{"formula": "wurtzite aluminium nitride", "sg": "P63mc", "case": "boron–boron defect pair (BAl–BAl), charge +1, spin 1/2, about C1 symmetry, nucleus: Al with 4 N at 1.85 to 1.96 Å, 1.96 Å from the atom with the most spin", "xc": "PBEsol on HSE06 geometries", "²⁷Al CQ [MHz]": 6.27, "spin density integrated over the atom's Voronoi cell [electrons]": 0.003}
{"formula": "alpha-aluminium oxide", "case": "molybdenum at an interstitial site (Mo_i), charge +1, spin 1/2, about Ci symmetry, nucleus: Al with 6 O at 1.84 to 1.97 Å, 3.69 Å from the atom with the most spin, mean of 2 alike", "xc": "r²SCAN on HSE06 geometries", "²⁷Al CQ [MHz]": -2.80, "spin density integrated over the atom's Voronoi cell [electrons]": 0.002}